DFT results

Formula & Symmetry & Functional & Remark & Result \\
\hline
TaH3As2O9 & C2, #5 & r2SCAN, static, by perturbation theory & - & static powder SHG coefficient 3.27 pm/V; static second-harmonic d coefficient for like polarizations in the most favorable direction 6.46 pm/V \\
Sr-Mg-Au compound SrMg2Au4 & I4/mmm, #139 & r²SCAN & - & total magnetic moment per atom 0.00 Bohr magnetons per atom \\
thorium copper silicide (ThCu2Si2) & I4/mmm, #139 & r²SCAN & - & enthalpy of formation -0.60 eV/atom \\
HgSc2O4 & Fd-3m & HSE06 & - & total magnetic moment per atom 0.00 Bohr magnetons per atom \\
ruthenium boride (Ru5B7) & P-6m2, #187 & r²SCAN & - & intrinsic resistivity at 300 K 6.0 μΩ-cm \\
KBa2Se2Cl & P3m1, #156 & HSE06 & - & calculated min. direct gap 3.14 eV \\
cesium copper palladium sulfide (Cs4Cu2PdS6) & C2/m, #12 & r²SCAN & - & mean atomic volume 33.1 Å^3/atom \\
Ba3SnN & Pm-3m & r²SCAN & the magnetic order is undecided & largest atomic magnetic moment 0.34 Bohr magnetons; magnetic polarization J 0.00 T; magnitude of the spin polarization at the Fermi level 0.0 %; min(E_non-FM) − E_FM -3 meV per magnetic atom \\